## (100) Co1 S3 V1 surface (#11), 5.8 Å film
r2SCAN+rVV10 results
electron work function: 5.8 eV

## Ti3 V8 Zr1 (#156), titanium-site hafnium (next to 1 Ti, 12 V and 3 Zr), 1 in 9
DFT (r2SCAN) results
cell length a: 5.073 Å
cell length c: 8.217 Å
doped-site bond distance d$_{avg}$, averaged over the 16 nearest neighbours: 3.072 Å
relative change in volume per atom: 0.829 %

## gallium orthovanadate (#63)
DFT-PBEsol results
lowest ω$_{opt}$(Γ) (< 0 if imaginary): 148.9 cm^-1

## neptunium disilicide (#15), neptunium-site niobium, 1 in 8
DFT (LDA) results
electronic DOS in a window of about ±0.4 eV centered on the Fermi energy: 1.696 states/eV per atom
electron spin polarization in an energy window around E$_{F}$: 9.50 %
net μ$_{spin}$ per cell: 3.759 μ_B
maximum local spin moment: 3.242 μ_B

## H2MnAsO5 (C2/c), neutral O vacancy (next to 1 As and 1 Mn), 36-atom cell
hybrid DFT (HSE06) results
remark: not the ground state
mean outward displacement of first-shell atoms from the defect site: -0.078 Å
maximum change in position of a host atom: 0.215 Å

## Mg1 Ni1 Y2 (#123)
PET-OMat-S (machine-learned potential) results
isotropic shear modulus μ (Hill approximation): 24.73 GPa
Young's modulus (Voigt–Reuss–Hill average): 63.67 GPa
elastic stiffness coefficient c$_{11}$: 107.1 GPa
elastic stiffness coefficient c$_{12}$: 38.49 GPa
elastic stiffness coefficient c$_{13}$: 42.12 GPa
elastic stiffness coefficient c$_{33}$: 43.97 GPa

## (10$\bar{1}$1) Fe6 V7 surface (#166), 4.0 Å film
PBEsol+SOC results
remark: doubtful
electronic DOS in a window of about ±0.2 eV centered on the Fermi energy: 1.493 states/eV per atom
maximum local spin moment: 2.211 μ_B
maximum magnitude of the site-projected orbital moment: 0.067 μ_B

## (10$\bar{1}$1) Co2 Sn4 Zn1 surface (#166), 10.8 Å film
HISS results
electron work function: 4.7 eV

## C1 N2 Nb6 (#162)
DFT-PBEsol results
average volume per atom: 13 Å³ per atom

## Mn6 Mo1 Si3 W2 (#12)
HSEsol results
transverse elastic wave velocity in the polycrystal: 4.234 km/s
θ$_{D}$ from the mean sound velocity: 619.2 K

## Bi2 S4 Sr3 Te2 (#166), neutral bismuth on the tellurium site, 33-atom cell
HSE06+D3(BJ) results
remark: doubtful
net μ$_{spin}$ per cell: 0.500 μ_B
maximum local spin moment: 0.113 μ_B

## VWGeSi3 (P4mm), (110) surface, 11.3 Å film
rMS-RPBEl results
electronic DOS in a window of about ±0.2 eV centered on the Fermi energy: 0.599 states/eV per atom

## (010) scandium orthoaluminate surface (#11), 11.3 Å film
HSE12s results
calculated band-gap energy: 5.1 eV

## V2Rh9Al (P4/mmm), Zn substituting for Al, 1 in 4
DFT-PBEsol results
electronic DOS in a window of about ±0.4 eV centered on the Fermi energy: 0.830 states/eV per atom

## (0001) Au2 In3 surface (#194), 19.9 Å film
DFT-PBEsol results
surface energy per unit area: 0.7 J m⁻²

## As2 B1 In3 Sb2 (#1), indium-site germanium (site 1 of 3), 1 in 12
mBEEF results
remark: doubtful: it includes the strain energy of another functional's geometry
substitutional energy: 1.2 eV

## Cs2AgAuCl6 (I4/mmm), F substituting for Cl (next to 1 Ag), 1 in 24
r2SCAN0 results
calculated highest occupied to lowest unoccupied eigenvalue gap: 2.259 eV

## Ge1 La2 Ni4 Sb3 (#115), antimony-site arsenic (4-fold site), 1 in 12
r2SCAN+rVV10 results
substitutional energy: -0.6 eV

## C2 Hf1 N3 Ti4 (#160), neutral carbon vacancy defect (next to 6 Ti), 40-atom cell
DFT (r2SCAN) results
mean outward displacement of first-shell atoms from the defect site: 0.094 Å
maximum change in position of a host atom: 0.096 Å

## Y6PdBi2 (P-62m), (10-10) surface, 21.7 Å film
DFT (r2SCAN) results
calculated band-gap energy: 0.0 eV

## Al1 V7 (#166), aluminum-site gallium, 1 in 4
DFT (LDA) results
electronic DOS in a window of about ±0.4 eV centered on the Fermi energy: 1.328 states/eV per atom

## TaWGeSi3 (P4mm), Nb substituting for W, 1 in 4
rMS-RPBEl results
electronic DOS in a window of about ±0.4 eV centered on the Fermi energy: 0.250 states/eV per atom

## As1 Fe2 P1 Sr1 (#107), neutral iron vacancy defect, 25-atom cell
DFT (r2SCAN) results
electronic DOS in a window of about ±0.4 eV centered on the Fermi energy: 0.645 states/eV per atom

## At1 H4 N1 (#215)
DFT-PBEsol results
harmonic average of the effective mass of holes over crystal directions: 0.705 m0
isotropic shear modulus μ (Hill approximation): 8.96 GPa
Young's modulus (Voigt–Reuss–Hill average): 22.78 GPa
elastic stiffness coefficient c$_{11}$: 31.94 GPa
elastic stiffness coefficient c$_{12}$: 8.98 GPa